- 4H-SiC, chlorine–hydrogen defect pair (Cl_C–Hᵢ), 4H polytype, charge -1, spin 1/2, on the hexagonal site of C, about C1 symmetry, nucleus: C with 4 Si at 1.87 to 1.89 Å, 4.39 Å from the atom with the most spin: HSE06 isotropic ¹³C hyperfine coupling a 23.5 MHz, axial ¹³C hyperfine coupling b (A∥ = a + 2b) 1.37 MHz, net spin on the atom (in its Voronoi cell) 0.015 electrons, net s spin on the atom (in its PAW sphere) 0.003 electrons, net p spin on the atom (in its PAW sphere) 0.007 electrons
- beta-Si3N4 [P63/m], C on Si's site next to a vacancy of N, charge 0, spin 1/2, on the N site with 3 Si at a mean 1.73 Å, about Cs symmetry, nucleus: C with 3 N at 1.45 to 1.46 Å, part of the defect and with the most spin: HSE06 isotropic ¹³C hyperfine coupling a 252 MHz, axial ¹³C hyperfine coupling b (A∥ = a + 2b) 70.0 MHz, net spin on the atom (in its Voronoi cell) 0.624 electrons, net s spin on the atom (in its PAW sphere) 0.046 electrons, net p spin on the atom (in its PAW sphere) 0.359 electrons
- cubic diamond (C), substitutional fluorine atom, charge +2, spin 1/2, about C3v symmetry, nucleus: C with 4 C at 1.47 to 1.57 Å, 1.47 Å from the atom with the most spin, mean of 3 alike: r2SCAN on HSE06 geometries (remark: in a test radical the isotropic part was over 25% off the all-electron value) isotropic ¹³C hyperfine coupling a -12.7 MHz, axial ¹³C hyperfine coupling b (A∥ = a + 2b) 1.32 MHz
- α-quartz SiO₂, aluminum–carbon defect pair (Al_Si–C_Si), charge +1, spin 1, about C1 symmetry, nucleus: C with 3 O at 1.25 to 1.29 Å, part of the defect, 2.52 Å from the atom with the most spin: PBEsol on HSE06 geometries isotropic ¹³C hyperfine coupling a -0.23 MHz, axial ¹³C hyperfine coupling b (A∥ = a + 2b) 0.41 MHz, net spin on the atom (in its Voronoi cell) -0.002 electrons
- diamond cubic Si [Fd-3m], C on Si's site next to S on Si's site, charge +1, spin 1/2, about C3v symmetry, nucleus: C with 3 Si at 1.91 Å, part of the defect and with the most spin: r2SCAN on HSE06 geometries (remark: sensitive to the k-mesh; rough, as it's sensitive to the k-mesh; in a test radical the isotropic part was over 25% off the all-electron value) isotropic ¹³C hyperfine coupling a 114 MHz, axial ¹³C hyperfine coupling b (A∥ = a + 2b) 49.5 MHz